Relaxed structures from a DFT study of the etch step *Ir + *OH + HCl(g) → *Ir-Cl + H2O(g) (HCl turning OH into H2O; once the site has reacted with 1 HCl) on bare IrO2(110)

They can include metastable forms and reference structures, such as a clean host or a free molecule. Learned potentials proposed many of the starting structures, and made any amorphous part.

A slab (Cl2Ir36O71), relaxed in r2SCAN+rVV10 with the first 36 atoms held:
109
Lattice="11.395 0 0 -4.3741 10.5221 0 0 0 25" pbc="T T F"
O 0 0 6
O 8.767 1.754 6
O 6.139 3.507 6
O 3.511 5.261 6
O 0.882 7.015 6
O -1.746 8.768 6
O 2.398 0.747 7.21
Ir 4.383 0.877 7.21
Ir 10.081 0.877 7.21
O 6.369 1.006 7.21
O -0.23 2.501 7.21
Ir 1.755 2.631 7.21
Ir 7.453 2.631 7.21
O 3.741 2.76 7.21
O 8.537 4.255 7.21
Ir -0.873 4.384 7.21
Ir 4.825 4.384 7.21
O 1.113 4.513 7.21
O 5.908 6.008 7.21
Ir 2.196 6.138 7.21
Ir 7.894 6.138 7.21
O -1.516 6.267 7.21
O 3.28 7.762 7.21
Ir -0.432 7.891 7.21
Ir 5.266 7.891 7.21
O 7.251 8.021 7.21
O 0.652 9.516 7.21
Ir -3.06 9.645 7.21
Ir 2.638 9.645 7.21
O 4.623 9.774 7.21
O 0 0 8.419
O 8.767 1.754 8.419
O 6.139 3.507 8.419
O 3.511 5.261 8.419
O 0.882 7.015 8.419
O -1.746 8.768 8.419
O 4.243 0.667 9.125
O 1.619 2.421 9.122
O -0.98 4.238 9.128
O 7.753 5.927 9.122
O 5.171 7.736 9.128
O 2.497 9.439 9.122
O 6.741 1.564 10.273
Ir 3.03 1.692 10.342
O 4.113 3.317 10.273
Ir 0.402 3.446 10.335
O 1.485 5.072 10.278
Ir 9.156 5.209 10.346
O -1.152 6.829 10.3
Ir 6.551 6.946 10.346
O 7.63 8.572 10.3
Ir 3.909 8.709 10.335
O 4.995 10.333 10.278
Ir 1.282 10.462 10.342
Ir 8.725 1.692 10.36
O -0.683 1.821 10.431
Ir 6.097 3.444 10.359
O 8.083 3.573 10.417
Ir 3.469 5.199 10.36
O 5.453 5.328 10.417
Ir 0.837 6.954 10.363
O 2.826 7.083 10.431
Ir -1.786 8.709 10.398
Ir 6.982 10.457 10.363
O 1.946 0.068 10.455
O 0.198 8.838 10.455
O 4.443 0.967 11.563
O 1.811 2.722 11.552
O -0.824 4.456 11.553
O 7.873 6.107 11.573
O 5.314 7.964 11.553
O 2.701 9.732 11.552
O 8.666 1.621 12.308
O 6.044 3.366 12.307
O 3.426 5.117 12.309
O 0.798 6.861 12.307
O 6.911 10.385 12.307
O -1.835 8.635 12.388
Ir -0.98 4.242 13.45
Ir 5.175 7.738 13.45
O 2.287 0.622 13.54
Ir 4.281 0.723 13.469
Ir 9.962 0.743 13.544
O -0.335 2.366 13.508
Ir 1.652 2.488 13.453
Ir 7.349 2.489 13.539
O 8.44 4.108 13.472
Ir 4.734 4.234 13.539
O 5.81 5.863 13.472
Ir 2.118 5.977 13.544
O 3.195 7.614 13.509
O 0.579 9.366 13.541
Ir 2.546 9.496 13.453
O 6.273 0.858 13.578
O 3.641 2.614 13.578
O 1.01 4.37 13.59
Ir 7.8 5.997 13.565
O -1.596 6.115 13.593
Ir -0.462 7.707 13.58
O 7.141 7.888 13.594
Ir -3.219 9.546 13.58
O 4.53 9.625 13.59
O 8.67 1.631 14.704
O 6.029 3.343 14.696
O 3.434 5.125 14.704
O 0.852 6.871 14.725
O 6.9 10.438 14.724
Cl -1.786 8.709 15.251
Cl 7.703 5.852 15.825

A slab (Cl2Ir36O71), relaxed in r2SCAN+rVV10 with the first 36 atoms held:
109
Lattice="11.395 0 0 -4.3741 10.5221 0 0 0 25" pbc="T T F"
O 0 0 6
O 8.767 1.754 6
O 6.139 3.507 6
O 3.511 5.261 6
O 0.882 7.015 6
O -1.746 8.768 6
O 2.398 0.747 7.21
Ir 4.383 0.877 7.21
Ir 10.081 0.877 7.21
O 6.369 1.006 7.21
O -0.23 2.501 7.21
Ir 1.755 2.631 7.21
Ir 7.453 2.631 7.21
O 3.741 2.76 7.21
O 8.537 4.255 7.21
Ir -0.873 4.384 7.21
Ir 4.825 4.384 7.21
O 1.113 4.513 7.21
O 5.908 6.008 7.21
Ir 2.196 6.138 7.21
Ir 7.894 6.138 7.21
O -1.516 6.267 7.21
O 3.28 7.762 7.21
Ir -0.432 7.891 7.21
Ir 5.266 7.891 7.21
O 7.251 8.021 7.21
O 0.652 9.516 7.21
Ir -3.06 9.645 7.21
Ir 2.638 9.645 7.21
O 4.623 9.774 7.21
O 0 0 8.419
O 8.767 1.754 8.419
O 6.139 3.507 8.419
O 3.511 5.261 8.419
O 0.882 7.015 8.419
O -1.746 8.768 8.419
O 4.282 0.716 9.13
O 1.618 2.423 9.123
O -1.007 4.189 9.124
O 7.759 5.934 9.125
O 5.166 7.745 9.129
O 2.492 9.43 9.12
O 6.745 1.559 10.281
Ir 3.029 1.695 10.34
O 4.114 3.319 10.279
Ir 0.402 3.449 10.338
O 1.486 5.073 10.275
Ir 9.168 5.203 10.344
O -1.146 6.829 10.295
Ir 6.544 6.954 10.342
O 7.629 8.578 10.299
Ir 3.901 8.715 10.341
O 4.989 10.335 10.281
Ir 1.292 10.455 10.344
O 1.947 0.07 10.448
Ir 8.727 1.694 10.361
O -0.682 1.822 10.437
Ir 6.098 3.445 10.365
O 8.084 3.576 10.436
Ir 3.471 5.2 10.361
O 5.457 5.33 10.43
Ir 0.838 6.956 10.357
O 2.828 7.081 10.416
Ir -1.786 8.709 10.397
O 0.195 8.838 10.433
Ir 6.983 10.458 10.363
O 4.431 0.95 11.559
O 1.815 2.721 11.553
O -0.808 4.48 11.557
O 7.945 6.217 11.565
O 5.316 7.967 11.554
O 2.613 9.607 11.562
O 8.671 1.625 12.306
O 6.05 3.376 12.314
O 3.432 5.122 12.309
O 0.801 6.869 12.303
O 6.922 10.39 12.308
O -1.834 8.637 12.39
Ir 4.296 0.728 13.463
Ir 9.971 0.75 13.539
O 6.28 0.874 13.549
O -0.319 2.366 13.508
Ir 1.669 2.488 13.455
Ir 7.357 2.496 13.541
O 8.445 4.124 13.512
Ir -0.966 4.241 13.458
Ir 4.738 4.241 13.545
O 5.817 5.876 13.517
Ir 2.123 5.987 13.539
Ir 7.801 6.006 13.473
O 3.194 7.617 13.474
Ir 5.165 7.754 13.45
O 0.572 9.374 13.502
Ir 2.551 9.511 13.548
O 4.532 9.643 13.544
O 2.303 0.622 13.552
O 3.659 2.613 13.588
O 1.028 4.37 13.581
O -1.596 6.117 13.622
Ir -0.456 7.711 13.576
O 7.134 7.892 13.631
Ir -3.214 9.549 13.584
O 8.698 1.662 14.696
O 6.07 3.398 14.709
O 3.435 5.136 14.704
O 0.832 6.838 14.713
O 6.9 10.443 14.724
Cl -1.814 8.656 15.259
Cl 2.516 9.445 15.813
